Calculated properties

Task: estimate the GGA-PBE result for rhombohedral Sn2Si3Ge5 [R3m] (-1.5% uniaxial strain along [1-100]).
Answer: unit cell dimension c 50.94 Å, mass per unit volume 4.577 g cm⁻³, mean nearest-neighbour distance 2.472 Å, minimum distance from Ge to its nearest neighbors 2.436 Å, longest center-to-vertex distance in the Ge coordination polyhedron 2.594 Å and average Poisson strain 0.345 %

Q: What does PET-OMat-S (machine-learned potential) give for tetragonal MgGa2GeN4 [I-4] (+1.5% biaxial strain in the (001) plane)?
A: The minimum optical phonon frequency ω_min at the Γ point (imaginary modes negative) is 198.2 cm^-1.